Calculated properties

| Compound | System | Theory | Remark | Infrared intensity (per cell, field normal to the surface) [km/mol] |
|---|---|---|---|---|
| amorphous SiO2 with 4.1 OH per nm² | band of the umbrella of CH3 bonded to C (one mode per cell) at the reacting site after the step (O)2Hf(NEtMe)2* + H2O → (O)2Hf(NEtMe)(OH)* + HNEtMe (earlier: Hf(NEtMe)4 binds at O-H and loses NEtMe as HNEtMe, then the grafted group loses NEtMe as HNEtMe to another O-H), 1.5 nm² cell | PBEsol | not checked against measurements; one small patch, and a learned potential made the glass; the product may have lower forms | 7.0 |
| hydrogen-terminated silicon (100)-(2×1) with one hydrogen atom at each end of every dimer | band of the symmetric C-H stretch of CH3 bonded to C (mixed with the antisymmetric C-H stretch of CH3 bonded to O; 2 modes per cell) at the reacting site after the step Si-H* + Hf(MeCp)2Me(OMe) → Si-Hf(MeCp)2(OMe)* + CH4, lateral cell size 1.2 nm² | rev-vdW-DF2 | not checked against measurements; the product may have lower forms | 26 |